Computed values

With a calculation of effective masses (r2SCAN on HSE06's structure, without spin-orbit coupling), we obtain for MgBe3S4 (P63mc) an energy separation between the highest and second-highest valence bands at the VBM k-point of 0.00 eV.
With a calculation of effective masses (r2SCAN on HSE06's structure, without spin-orbit coupling), we obtain for hexagonal SiC (silicon carbide) (P63) an energy separation between the highest and second-highest valence bands at the VBM k-point of 0.30 eV.
With DFT (r2SCAN), we obtain for NaLi5BeTe4 (C2/c) an energy separation between the highest and second-highest valence bands at the VBM k-point of 0.02 eV.
Calculations on Zn3Al4O9 (C2/c) with a calculation of effective masses (r2SCAN on HSE06's structure, without spin-orbit coupling) yield an energy separation between the highest and second-highest valence bands at the VBM k-point of 0.14 eV.
Calculations on hexagonal BN (boron nitride) (P63mc) with a calculation of effective masses (r2SCAN on HSE06's structure, without spin-orbit coupling) yield an energy separation between the highest and second-highest valence bands at the VBM k-point of 0.00 eV.
With DFT (r2SCAN), we obtain for 3R-LaCuO2 an energy separation between the highest and second-highest valence bands at the VBM k-point of 0.00 eV.
With DFT (r2SCAN), we obtain for Cu18MnIn9Ga7HfO36 (P3m1) an energy separation between the highest and second-highest valence bands at the VBM k-point of 0.00 eV, a closest approach in energy of the top valence band to the next lower band around the VBM of 0.00 eV and an energy separation between the VBM and the opposite-spin valence band edge of 0.27 eV.
Calculations on Cd4B6O13 (I-43m) with a calculation of effective masses (r2SCAN on HSE06's structure, without spin-orbit coupling) yield an energy separation between the highest and second-highest valence bands at the VBM k-point of 0.19 eV.
Calculations on monoclinic CsIrAs2Se6 (C2/m) with DFT (r2SCAN) yield an energy separation between the highest and second-highest valence bands at the VBM k-point of 0.41 eV.